| Formula | Space group | System | Method | Remark | Result |
|---|---|---|---|---|---|
| ordered Mg0.25Hg0.25Zn0.5S | R3m | -2.4% (0001) biaxial strain | DFT (LDA) | - | energy relative to the unstrained structure 9.494 meV/atom; average of the two in-plane principal stresses (tension taken as positive) -3.054 GPa |
| Ag2AsS3 | Imm2 | -1.5% biaxial strain in the (100) plane | DFT (LDA) | - | energy relative to the unstrained structure 2.975 meV/atom; average of the two in-plane principal stresses (tension taken as positive) -1.450 GPa |
| Mg3Cu2In | P4/mmm | +1.5% biaxial strain parallel to (001), zero out-of-plane strain | MS0 | doubtful: the k-mesh, or the interpolation on it, may be too coarse | energy relative to the unstrained structure 1.973 meV/atom; average of the two in-plane principal stresses (tension taken as positive) 1.760 GPa |
| ordered In0.5Ga0.5As0.75Sb0.25 | P3m1 | -1% (0001) biaxial strain | rev-vdW-DF2 | - | energy relative to the unstrained structure 1.991 meV/atom; average of the two in-plane principal stresses (tension taken as positive) -1.131 GPa |
| Li2H6PtO6 | P-3 | -0.75% biaxial strain in the (0001) plane | r2SCAN+D3(BJ) | - | energy relative to the unstrained structure 0.320 meV/atom; average of the two in-plane principal stresses (tension taken as positive) -0.979 GPa |
| ordered Sn0.5Si0.5O2 | Cmmm | +3% (010) biaxial strain | rigid-ion Morse (force field) | - | energy relative to the unstrained structure 35.90 meV/atom; average of the two in-plane principal stresses (tension taken as positive) 17.85 GPa |
| GeAsSe | Pnna | +1.5% (001) biaxial strain | PET-MAD-S 1.6+D3(BJ) (machine-learned potential) | - | energy relative to the unstrained structure 3.092 meV/atom; average of the two in-plane principal stresses (tension taken as positive) 1.270 GPa |
| monoclinic Ga2O3 | - | uniaxially strained by -1.6% along [100] | DFT (r2SCAN) | - | energy relative to the unstrained structure 1.430 meV/atom; axial stress under uniaxial loading (tensile positive) -2.476 GPa |
| Zr2SnPtSe8 | P3m1 | +3% (0001) biaxial strain | r2SCAN+D3(BJ) | - | energy relative to the unstrained structure 19.18 meV/atom; average of the two in-plane principal stresses (tension taken as positive) 3.986 GPa |
| InAl6N7 | R3m | uniaxially strained by -0.5% along [0001] | SevenNet-0+D3(BJ) (machine-learned potential) | - | energy relative to the unstrained structure 0.312 meV/atom; axial stress under uniaxial loading (tensile positive) -1.798 GPa |
| RbKCaH4 | I4mm | +5.4% shear strain between [001] and [100] | BEEF-vdW | - | energy relative to the unstrained structure 2.328 meV/atom; tangential stress 0.646 GPa |
| orthorhombic perovskite KNbO3 | - | +3.38% [001]/[100] shear strain | PET-MAD-S 1.6 (machine-learned potential) | - | energy relative to the unstrained structure 3.107 meV/atom; tangential stress 2.491 GPa |
| ordered ZnS0.8Te0.2 | P3m1 | uniaxially strained by -1% along [1-100] | PET-OMAD-S (machine-learned potential) | - | energy relative to the unstrained structure 0.547 meV/atom; axial stress under uniaxial loading (tensile positive) -0.840 GPa |
| Zn3Cd2In2S8 | F222 | -3.6% biaxial strain in the (001) plane, other dimensions held | r2SCAN+SOC | - | energy relative to the unstrained structure 24.46 meV/atom; average of the two in-plane principal stresses (tension taken as positive) -5.092 GPa |
| ordered Cd0.4Zn0.6S0.4Se0.6 | Imm2 | +1% (001) biaxial strain | CHGNet 0.3.0+D3(BJ) (machine-learned potential) | - | energy relative to the unstrained structure 0.604 meV/atom; average of the two in-plane principal stresses (tension taken as positive) 0.386 GPa |
| ZrS2 | R-3m | +1% biaxial strain in the (0001) plane | r2SCAN+D3(BJ) | - | energy relative to the unstrained structure 2.232 meV/atom; average of the two in-plane principal stresses (tension taken as positive) 1.605 GPa |